Simulation summary

[r2SCAN] Sc4SnN3 (#194): permittivity at 633 nm (ε1) = -2.6, permittivity at 633 nm (ε2) = 7.7
[r2SCAN] NiCuZn (#44): permittivity at 633 nm (ε1) = -9.0, permittivity at 633 nm (ε2) = 16
[r2SCAN] LaPdGa2 (#166): permittivity at 633 nm (ε1) = -3.9, permittivity at 633 nm (ε2) = 8.5
[r2SCAN] BaMg6Ga2 (#123): permittivity at 633 nm (ε1) = -12, permittivity at 633 nm (ε2) = 22
[r2SCAN] Nb7Mo5 (#65): permittivity at 633 nm (ε1) = -3.2, permittivity at 633 nm (ε2) = 26
[r2SCAN] Sr2Ir12Si7 (#174): permittivity at 633 nm (ε1) = 3.9, permittivity at 633 nm (ε2) = 21
[r2SCAN] La2Ag6Al9 (P6/mmm): permittivity at 633 nm (ε1) = -6.2, permittivity at 633 nm (ε2) = 24
[r2SCAN] Hf3IrZn2 (#164): permittivity at 633 nm (ε1) = -0.70, permittivity at 633 nm (ε2) = 22
[r2SCAN] Ti3ZnAl2 (P4/mmm): permittivity at 633 nm (ε1) = -0.06, permittivity at 633 nm (ε2) = 18
[r2SCAN] Fe3Co (#129): permittivity at 633 nm (ε1) = -2.1, permittivity at 633 nm (ε2) = 18
[r2SCAN] ZrRu4Sn3 (#139): permittivity at 633 nm (ε1) = 13, permittivity at 633 nm (ε2) = 17
[r2SCAN] HoPdAs (Pnma): permittivity at 633 nm (ε1) = 15, permittivity at 633 nm (ε2) = 18
[r2SCAN] HfNiPdIn (F-43m): permittivity at 633 nm (ε1) = 0.73, permittivity at 633 nm (ε2) = 14
[r2SCAN] Ti3Al (#59): permittivity at 633 nm (ε1) = 2.1, permittivity at 633 nm (ε2) = 24
[r2SCAN+rVV10] RbUSeS (R3m): permittivity at 633 nm (ε1) = 3.3, permittivity at 633 nm (ε2) = 1.2
[r2SCAN] ThPd5Cu2 (#139): permittivity at 633 nm (ε1) = -0.30, permittivity at 633 nm (ε2) = 27